Computed values

In2O3 (Ia-3) at a substitutional Br doping level of 1.9×10²¹/cm³ (4.17% of O positions) (periodic array of neutral dopants, at the undoped r2SCAN lattice, no spin-orbit coupling) was studied in TASK on r2SCAN geometries (remark: the same calculation in HSE06 missed its lab check), where its calculated doping-induced band gap change between the host-like band edges equals -0.057 eV.
Within HSE06 on r2SCAN geometries, GaSb (F-43m) with Zn on 6.25% of the Ga sites (1.1×10²¹ cm⁻³) (periodic array of neutral dopants, at the undoped r2SCAN+rVV10 lattice, no spin-orbit coupling) (remark: this method missed its lab check) is found to have a calculated doping-induced band gap change between the host-like band edges of -0.005 eV.
heavily carbon-doped BP (F-43m, 2.7×10²¹ dopant atoms/cm³ on 6.25% of the phosphorus sites) (periodic array of neutral dopants, at the undoped r2SCAN lattice, no spin-orbit coupling) was studied in r²SCAN (remark: the same calculation in HSE06 missed its lab check), where its calculated doping-induced band gap change between the host-like band edges equals 0.008 eV.
Within LAK on r2SCAN geometries, wurtzite CdS (P63mc) with Ga on 6.25% of the Cd sites (1.2×10²¹ cm⁻³) (periodic array of neutral dopants, at the undoped r2SCAN+rVV10 lattice, no spin-orbit coupling) (remark: the same calculation in HSE06 missed its lab check) is found to have a calculated doping-induced band gap change between the host-like band edges of -0.205 eV.